{"formula": "S5SeSn3", "sg": "P3m1", "case": "(0001) plane strained biaxially by -0.75%", "xc": "LDA", "volume [Å³ per atom]": 21.8}
{"formula": "As2GaK2Na", "sg": "Ibam", "case": "(001) plane strained biaxially by -2%", "xc": "PBEsol", "mean electron effective mass [electron masses]": 0.13}
{"formula": "LiHS", "sg": "Pmc21", "xc": "PBE", "energy relative to the Pcca structure [meV/atom]": -0.050}
{"formula": "Al2As3GaIn3Sb3", "sg": "Cm", "xc": "PBE", "formation energy [eV per atom]": -0.17}